Computed values

With r²SCAN, we obtain for a Ga atom (bonded to 5 O; to 4 O without the defect; 1.83 Å from the defect) at an O vacancy with one H 3.9 Å away (charge +1; as H on metal; the missing O was bonded to 3 Ga; the metals nearest to the vacant site are Ga at 1.8 Å, Ga at 2.1 Å, Ga at 2.4 Å, Ga at 2.9 Å and Ga at 3.2 Å) in a-GaZnO (Ga:Zn = 5:1) (remark: not checked against measurements; a learned potential made the glass; without the cell's charged background, about 0.2 eV higher per unit of positive charge; with the core hole its sign may differ) an initial-state Ga 1s binding-energy shift (relative to its element's mean in the defect-free film) of 0.27 eV and an initial-state Ga 1s binding-energy shift (relative to the same atom without the defect) of 0.23 eV.

Calculations on a Ga atom (with a share of the trapped electrons; neighbours O at 1.84, 1.89 and 1.94 Å; nearest metal Ga at 2.47 Å; 4.33 Å from the defect) at interstitial H (charge -1; as a hydroxyl; nearest metals Zn at 2.4 Å, Zn at 2.5 Å, Ga at 2.6 Å, Zn at 2.7 Å and Ga at 2.9 Å) in a-GaZnO (Ga:Zn = 1:1) with r²SCAN (remark: not checked against measurements; a learned potential made the glass; metals trap two of the electrons; without the cell's charged background, about 0.2 eV higher per unit of positive charge; with the core hole its sign may differ) yield an initial-state Ga 1s binding-energy shift (relative to its element's mean in the defect-free film) of -0.24 eV and an initial-state Ga 1s binding-energy shift (relative to the same atom without the defect) of -0.19 eV.